DFT results

[DFT (PBEsol)] cubic Al4PN3 in P-43m, no. 215: Hill-averaged shear modulus G_H = 81.91 GPa, Hill-averaged Young's modulus = 208.9 GPa, largest normal-mode wavenumber at the simulation cell's Brillouin-zone center = 564.8 cm^-1, excess enthalpy over a mechanical mixture of F-43m AlP and F-43m AlN = 269.6 meV/atom, Hill-averaged Poisson ratio = 0.275, theoretical Vickers hardness (H_v, empirical model) = 12.37 GPa
[SevenNet-l3i5 (machine-learned potential)] monoclinic Zn2Sn2S3Se in Cm, no. 8 (remark: doubtful: it relaxed to a cell whose proportions differ from the given one's by over 8%): Hill-averaged shear modulus G_H = 6.37 GPa, Hill-averaged Young's modulus = 16.71 GPa, Hill-averaged Poisson ratio = 0.311, speed of sound (longitudinal, polycrystalline) = 2.387 km s⁻¹, speed of sound (shear waves, polycrystal) = 1.250 km s⁻¹, Debye temperature Θ_D from the average sound velocity = 137.7 K
[PET-OMAD-S (machine-learned potential)] triclinic OsSi4Sb4 in P1, no. 1: Hill-averaged shear modulus G_H = 53.56 GPa, Hill-averaged Young's modulus = 132.9 GPa, Hill-averaged Poisson ratio = 0.241, speed of sound (longitudinal, polycrystalline) = 4.937 km s⁻¹, speed of sound (shear waves, polycrystal) = 2.885 km s⁻¹, Debye temperature Θ_D from the average sound velocity = 336.7 K
[DFT (PBEsol)] In2Ga4PAs5 in Pmm2: Hill-averaged shear modulus G_H = 37.65 GPa, Hill-averaged Young's modulus = 94.98 GPa, Hill-averaged Poisson ratio = 0.262, theoretical Vickers hardness (H_v, empirical model) = 5.685 GPa, speed of sound (longitudinal, polycrystalline) = 4.694 km s⁻¹, speed of sound (shear waves, polycrystal) = 2.668 km s⁻¹
[PET-MAD-S 1.6 (machine-learned potential)] Ga2GeS in I-42d: Hill-averaged shear modulus G_H = 31.08 GPa, Hill-averaged Young's modulus = 79.90 GPa, C11 = 86.71 GPa, C12 = 52.23 GPa, C13 = 45.73 GPa, C33 = 97.33 GPa
[HISS+SOC] monoclinic Ba2ZnO2BrCl in Cm, no. 8: Hill-averaged shear modulus G_H = 18.05 GPa, Hill-averaged Young's modulus = 46.86 GPa, largest normal-mode wavenumber at the simulation cell's Brillouin-zone center = 720.3 cm^-1, excess enthalpy over a mechanical mixture of C2/m Ba2ZnO2Cl2 and C2/m Ba2ZnO2Br2 = 3.999 meV/atom, Hill-averaged Poisson ratio = 0.298, speed of sound (longitudinal, polycrystalline) = 3.614 km s⁻¹
[MACE-MPA-0 (machine-learned potential)] tetragonal LuCoIn5 in P4/mmm, no. 123: Hill-averaged shear modulus G_H = 32.20 GPa, Hill-averaged Young's modulus = 83.80 GPa, C11 = 112.2 GPa, C12 = 48.07 GPa, C13 = 51.16 GPa, C33 = 106.7 GPa
[MACE-MPA-0 (machine-learned potential)] HfTi2MoN4 in P3m1: Hill-averaged shear modulus G_H = 153.7 GPa, Hill-averaged Young's modulus = 387.7 GPa, C11 = 516.5 GPa, C12 = 163.3 GPa, C13 = 155.2 GPa, C33 = 457.9 GPa
[DFT (PBEsol)] cubic Na4Ta3NbO12 in Im-3m, no. 229: Hill-averaged shear modulus G_H = 114.2 GPa, Hill-averaged Young's modulus = 288.6 GPa, C11 = 461.9 GPa, C12 = 73.82 GPa, C44 = 78.94 GPa
[SevenNet-0 (machine-learned potential)] rhombohedral PdNiGe2Si2 in R-3m, no. 166 (remark: doubtful: it relaxed to a cell whose proportions differ from the given one's by over 8%): Hill-averaged shear modulus G_H = 11.35 GPa, Hill-averaged Young's modulus = 33.00 GPa, C11 = 119.6 GPa, C12 = 108.9 GPa, C13 = 117.8 GPa, C33 = 198.2 GPa
[PET-OMat-S (machine-learned potential)] orthorhombic InGaNSb in Pmn21, no. 31: Hill-averaged shear modulus G_H = 30.61 GPa, Hill-averaged Young's modulus = 79.69 GPa, Hill-averaged Poisson ratio = 0.302, speed of sound (longitudinal, polycrystalline) = 4.215 km s⁻¹, speed of sound (shear waves, polycrystal) = 2.246 km s⁻¹, Debye temperature Θ_D from the average sound velocity = 267.0 K
[PET-OMat-S (machine-learned potential)] B4P2AsSb in P-4m2: Hill-averaged shear modulus G_H = 114.8 GPa, Hill-averaged Young's modulus = 265.9 GPa, C11 = 290.1 GPa, C12 = 31.73 GPa, C13 = 66.83 GPa, C33 = 256.9 GPa
[PET-OMat-S (machine-learned potential)] LuScV2O8 in I-4: Hill-averaged shear modulus G_H = 48.59 GPa, Hill-averaged Young's modulus = 131.7 GPa, C11 = 264.3 GPa, C12 = 129.1 GPa, C13 = 98.43 GPa, C33 = 203.8 GPa
[PET-OMAD-S (machine-learned potential)] monoclinic Mg2CdC3N6 in C2/m, no. 12: Hill-averaged shear modulus G_H = 28.82 GPa, Hill-averaged Young's modulus = 78.74 GPa, largest normal-mode wavenumber at the simulation cell's Brillouin-zone center = 2085 cm^-1, excess enthalpy over a mechanical mixture of R-3m MgCN2 and R-3m CdCN2 = 0.940 meV/atom, Hill-averaged Poisson ratio = 0.366, speed of sound (longitudinal, polycrystalline) = 6.361 km s⁻¹
[SevenNet-0 (machine-learned potential)] monoclinic SrCaAl4O8 in Pm, no. 6: Hill-averaged shear modulus G_H = 73.88 GPa, Hill-averaged Young's modulus = 188.2 GPa, largest normal-mode wavenumber at the simulation cell's Brillouin-zone center = 670.8 cm^-1, excess enthalpy over a mechanical mixture of P21/m CaAl2O4 and P21/m SrAl2O4 = 6.749 meV/atom, Hill-averaged Poisson ratio = 0.274, speed of sound (longitudinal, polycrystalline) = 7.806 km s⁻¹
[PET-OMAD-S (machine-learned potential)] cubic NiPd3Si8 in Pm-3m, no. 221: Hill-averaged shear modulus G_H = 15.41 GPa, Hill-averaged Young's modulus = 44.52 GPa, largest normal-mode wavenumber at the simulation cell's Brillouin-zone center = 350.7 cm^-1, excess enthalpy over a mechanical mixture of Fm-3m NiSi2 and Fm-3m PdSi2 = 5.885 meV/atom, Hill-averaged Poisson ratio = 0.445, speed of sound (longitudinal, polycrystalline) = 5.306 km s⁻¹
[PET-OMat-S (machine-learned potential)] RbNaMg2P2 in P4mm: Hill-averaged shear modulus G_H = 12.51 GPa, Hill-averaged Young's modulus = 30.72 GPa, C11 = 69.97 GPa, C12 = 4.44 GPa, C13 = 13.29 GPa, C33 = 13.59 GPa
[N12] monoclinic Sr2Sb2O5 in C2/m, no. 12: Hill-averaged shear modulus G_H = 18.62 GPa, Hill-averaged Young's modulus = 48.50 GPa, Hill-averaged Poisson ratio = 0.302, speed of sound (longitudinal, polycrystalline) = 3.564 km s⁻¹, speed of sound (shear waves, polycrystal) = 1.897 km s⁻¹
[SevenNet-0 (machine-learned potential)] rhombohedral La2AlInO6 in R-3, no. 148 (remark: doubtful: the cell is unstable against strain in DFT): Hill-averaged shear modulus G_H = 49.80 GPa, Hill-averaged Young's modulus = 134.4 GPa, Hill-averaged Poisson ratio = 0.349, speed of sound (longitudinal, polycrystalline) = 5.663 km s⁻¹, speed of sound (shear waves, polycrystal) = 2.728 km s⁻¹, Debye temperature Θ_D from the average sound velocity = 390.4 K
[SevenNet-0 (machine-learned potential)] Li2Hg2PSb in R3m (remark: doubtful: it relaxed to a cell whose proportions differ from the given one's by over 8%): Hill-averaged shear modulus G_H = 10.48 GPa, Hill-averaged Young's modulus = 28.79 GPa, C11 = 49.12 GPa, C12 = 29.79 GPa, C13 = 31.88 GPa, C33 = 58.74 GPa
[PET-MAD-S 1.6 (machine-learned potential)] trigonal CdZn5S4Te2 in P3m1, no. 156: Hill-averaged shear modulus G_H = 25.32 GPa, Hill-averaged Young's modulus = 66.63 GPa, C11 = 95.31 GPa, C12 = 42.97 GPa, C13 = 36.44 GPa, C33 = 121.7 GPa
[DFT (PBEsol)] tetragonal RbMg4P2Bi in P4/mmm, no. 123: Hill-averaged shear modulus G_H = 8.67 GPa, Hill-averaged Young's modulus = 23.36 GPa, C11 = 72.31 GPa, C12 = 10.79 GPa, C13 = 8.83 GPa
[PET-OMAD-S (machine-learned potential)] tetragonal WTi2Al in P42/mmc, no. 131: Hill-averaged shear modulus G_H = 62.80 GPa, Hill-averaged Young's modulus = 165.1 GPa, C11 = 252.5 GPa, C12 = 99.65 GPa, C13 = 83.22 GPa, C33 = 297.6 GPa
[PET-OMAD-S (machine-learned potential)] cubic Sr3NF3 in Pm-3m, no. 221: Hill-averaged shear modulus G_H = 48.31 GPa, Hill-averaged Young's modulus = 116.6 GPa, C11 = 148.4 GPa, C12 = 25.11 GPa, C44 = 41.01 GPa, Hill-averaged Poisson ratio = 0.206
[MACE-MPA-0 (machine-learned potential)] monoclinic Ti3Mo2WB6 in C2, no. 5: Hill-averaged shear modulus G_H = 195.9 GPa, Hill-averaged Young's modulus = 482.1 GPa, Hill-averaged Poisson ratio = 0.231, speed of sound (longitudinal, polycrystalline) = 8.502 km s⁻¹, speed of sound (shear waves, polycrystal) = 5.031 km s⁻¹, Debye temperature Θ_D from the average sound velocity = 759.0 K
[PET-OMAD-S (machine-learned potential)] LiAlSn in F-43m, on the lattice of LiAlGe: Hill-averaged shear modulus G_H = 33.01 GPa, Hill-averaged Young's modulus = 89.68 GPa, C11 = 135.5 GPa, C12 = 90.43 GPa, C44 = 42.62 GPa, Hill-averaged Poisson ratio = 0.358
[SevenNet-0 (machine-learned potential)] CsLaLuF7 in Amm2: Hill-averaged shear modulus G_H = 20.89 GPa, Hill-averaged Young's modulus = 55.29 GPa, Hill-averaged Poisson ratio = 0.323, speed of sound (longitudinal, polycrystalline) = 3.999 km s⁻¹, speed of sound (shear waves, polycrystal) = 2.043 km s⁻¹, Debye temperature Θ_D from the average sound velocity = 254.3 K
[PET-MAD-S 1.6 (machine-learned potential)] tetragonal CaY2SnC in P4/mmm, no. 123: Hill-averaged shear modulus G_H = 64.52 GPa, Hill-averaged Young's modulus = 150.4 GPa, C11 = 175.4 GPa, C12 = 39.16 GPa, C13 = 25.30 GPa, C33 = 148.9 GPa
[PET-OMat-S (machine-learned potential)] hexagonal K2Zn2AsSb in P-6m2, no. 187: Hill-averaged shear modulus G_H = 19.30 GPa, Hill-averaged Young's modulus = 46.64 GPa, C11 = 82.61 GPa, C12 = 21.33 GPa, C13 = 6.28 GPa, C33 = 34.15 GPa
[PET-OMat-S (machine-learned potential)] tetragonal CaCu2GaSi in I4mm, no. 107: Hill-averaged shear modulus G_H = 32.79 GPa, Hill-averaged Young's modulus = 86.21 GPa, C11 = 139.0 GPa, C12 = 24.43 GPa, C13 = 63.79 GPa, C33 = 117.0 GPa
[MACE-MPA-0 (machine-learned potential)] orthorhombic V5Ge in Cmmm, no. 65: Hill-averaged shear modulus G_H = 58.54 GPa, Hill-averaged Young's modulus = 157.3 GPa, Hill-averaged Poisson ratio = 0.343, speed of sound (longitudinal, polycrystalline) = 6.009 km s⁻¹, speed of sound (shear waves, polycrystal) = 2.935 km s⁻¹, Debye temperature Θ_D from the average sound velocity = 414.0 K
[PET-OMat-S (machine-learned potential)] hexagonal Co6ZnGaSi4 in P6/mmm, no. 191: Hill-averaged shear modulus G_H = 103.2 GPa, Hill-averaged Young's modulus = 256.1 GPa, C11 = 286.0 GPa, C12 = 89.52 GPa, C13 = 99.17 GPa, C33 = 338.7 GPa